First-principles data

| compound | space group | case | functional | remark | ⁶⁹Ga isotropic hyperfine coupling [MHz] | dipolar hyperfine coupling T(⁶⁹Ga) (A∥ = A$_{iso}$ + 2T) [MHz] |
|---|---|---|---|---|---|---|
| wurtzite gallium nitride | P6$_{3}$mc | As-F pair (As$_\text{N}$–F$_\text{i}$), charge 0, spin 1/2, about Cs symmetry, nucleus: Ga with 3 N at 1.93 to 1.95 Å, 1 F at 2.15 Å and 1 As at 2.40 Å, 2.4 Å from the atom with the most spin | r²SCAN on HSE06 geometries | this charge is never the stable one; the isotropic part lacks core polarization; in a test radical the isotropic part was over 25% off the all-electron value | 25.9 | 21.1 |
| zinc-blende GaP | F-43m | Ta on Ga's site, charge 0, spin 1, about Td symmetry, nucleus: Ga with 4 P at 2.35 to 2.37 Å, 3.89 Å from the atom with the most spin, mean of 12 alike | hybrid DFT (HSE06) | the isotropic part lacks core polarization | 83.4 | 2.84 |